Calculated properties

compound & symmetry & case & theory & remark & result \\
\hline
Hf$_{4}$CN$_{3}$ & P$\bar{3}$m1, No. 164 & - & PET-OMat-S (machine-learned potential) & without LO-TO splitting & highest zone-center phonon frequency 673 cm⁻¹ \\
InAlPAs & R3m, No. 160 & +3% biaxial strain in the (0001) plane & DD-PBE0 & - & calculated band gap 1.31 eV \\
Ga$_{2}$NSb & Pmc2$_{1}$, No. 26 & - & optPBE-vdW & - & density of states within about 0.2 eV of the Fermi level 0.232 states/eV per atom \\
ScAlN2 & P4/mmm & at 4.5 GPa & LDA & - & calculated band gap 0.47 eV \\